Crystal; System; Theory; Remark; Acid dissociation exponent at 25 °C
reaction [Sc(C2HO4)(H2O)5]²⁺ ⇌ [Sc(C2O4)(H2O)5]⁺ + H⁺ in aqueous solution; ligand, in any protonation state: oxalate; ωB97M-V/C-PCM//B3LYP-D4 with no outer waters and a literature proton hydration energy; the same calculation in ωB97M-V/SMD missed its lab check; -7.8
[CeF3(H2O)4] = [CeF3(OH)(H2O)3]⁻ + H⁺ in aqueous solution; -; r²SCAN-D4/SMD//B3LYP-D4 with 12 explicit outer waters; "the same calculation in ωB97M-V/SMD missed its lab check; the method's mean absolute error on like measurements is 2.6 log units; Ce's f orbital was held fixed, which can move it by several kJ/mol"; 9.9